First-principles data

| Compound | Case | Method | Remark | Result |
|---|---|---|---|---|
| amorphous HfO₂ surface at a coverage of 6.7 F atoms per nm² | F atom (bonded to Si, and to Hf of the surface; one of 3 alike) of intact adsorbed SiF4, surface coverage 0.84 nm⁻² | r²SCAN ΔSCF on r²SCAN+rVV10 geometries | not checked against measurements; one small patch, and a learned potential made the glass; the surface is metastable, as it has a lower form; a bond of the surface opens | core-level F 1s binding-energy shift (relative to F bonded to Si in gaseous SiF4) -2.71 eV; initial-state part of the F 1s shift (relative to F bonded to Si in gaseous SiF4) -0.53 eV; final-state (screening) part of the F 1s shift (relative to F bonded to Si in gaseous SiF4) -2.18 eV |
| Cl-covered Si(100)-p(2×1) with all dimers doubly occupied (one Cl per dimer Si) | F atom (bonded to Si of the surface; one of 3 alike) of reacted ClF3 (split into Cl (on Si) and 3 × F (on Si)), surface coverage 0.85 nm⁻² | r²SCAN ΔSCF on r²SCAN+rVV10 geometries | not checked against measurements; other products may be lower | core-level F 1s binding-energy shift (relative to F bonded to Cl in gaseous ClF3, a mean over 3 such atoms) -1.38 eV; initial-state part of the F 1s shift (relative to F bonded to Cl in gaseous ClF3, a mean over 3 such atoms) -0.38 eV; final-state (screening) part of the F 1s shift (relative to F bonded to Cl in gaseous ClF3, a mean over 3 such atoms) -1.00 eV |